Computed values

hexagonal B₂Fe₃U(0001) [P6/mmm, No. 191], terminated by half a layer of Fe, with UB₂ beneath | r2SCAN | work function 3.82 eV
KNa2BO3 [Pmmn], Be on B's site | r2SCAN with HSE06 band edges (remark: further charges may be stable) | emission width at 300 K (electron capture at charge 0) 0.76 eV